DFT results

| Crystal | Case | Functional | Remark | Nuclear quadrupole coupling constant C_Q of ¹⁷O [MHz] |
|---|---|---|---|---|
| InGaZnO4 with an amorphous structure | O atom (bonded to 2 In and 1 Ga at 1.85 to 2.19 Å) (the lower in coupling of 2 such), defect-free, quenched sample 1 | LAK on r2SCAN geometries | such values missed their lab check; a learned potential made the glass | 3.76 |